formula  space group  case  experimental value  theory  remark  result
TaIrSi  Pnma, No. 62  point defect Nb_{Ta}, 1 in 8  -  PBEsol  -  D(E) averaged from about 0.4 eV below to about 0.4 eV above E_F 0.326 states/eV per atom
NbMo7  P4/mmm, No. 123  point defect Ta_{Nb}, 1 in 4  -  r2SCAN  -  D(E) averaged from about 0.4 eV below to about 0.4 eV above E_F 0.500 states/eV per atom
Mn3Co4Pt  P-4m2  Ir substituting for Co (site 2 of 3), 1 in 16  -  PBEsol  doubtful  D(E) averaged from about 0.4 eV below to about 0.4 eV above E_F 1.133 states/eV per atom; DOS spin polarization near E_F -30.73 %; total magnetization of the cell 8.309 Bohr magnetons; largest atomic spin magnetic moment 2.915 Bohr magnetons
YCu4P2  P42/mnm, No. 136  -  -  r2SCAN  -  D(E) averaged from about 0.4 eV below to about 0.4 eV above E_F 0.263 states/eV per atom
Ge6Si3C  Cm, No. 8  point defect Sn_{Ge} (site 3 of 6), 1 in 18  -  HSE06  -  D(E) averaged from about 0.4 eV below to about 0.4 eV above E_F 0.041 states/eV per atom
Ag4CuIn  P3m1  neutral Ag vacancy (site 4 of 4), 24-atom cell  -  LDA  -  D(E) averaged from about 0.4 eV below to about 0.4 eV above E_F 0.288 states/eV per atom
Zr6Ti3VAg2  I4mm, No. 107  -  -  PBEsol  -  D(E) averaged from about 0.4 eV below to about 0.4 eV above E_F 1.198 states/eV per atom; DOS spin polarization near E_F 0.89 %
fcc iron  Fm-3m, No. 225  -  ordered moment 0.7 μB (fcc, for Fe, metastable fcc phase)  WC  -  D(E) averaged from about 0.4 eV below to about 0.4 eV above E_F 1.348 states/eV per atom; DOS spin polarization near E_F -43.90 %; largest atomic spin magnetic moment 2.641 Bohr magnetons
ditantalum nitride  P-31m, No. 162  point defect H_{i}[0], 27-atom cell  -  PBEsol  -  D(E) averaged from about 0.4 eV below to about 0.4 eV above E_F 0.397 states/eV per atom
Ti5Se4  I4/m, No. 87  -  -  r2SCAN+D3(BJ)-ATM  -  D(E) averaged from about 0.4 eV below to about 0.4 eV above E_F 0.722 states/eV per atom
Ca3InO  Pm-3m, No. 221  point defect Na_{Ca}, 4.17% Na  -  HSE06  -  D(E) averaged from about 0.4 eV below to about 0.4 eV above E_F 0.412 states/eV per atom
Au7Al3  P63mc, No. 186  point defect Hg_{Al}, 1 in 12  -  HSEsol  -  D(E) averaged from about 0.4 eV below to about 0.4 eV above E_F 0.227 states/eV per atom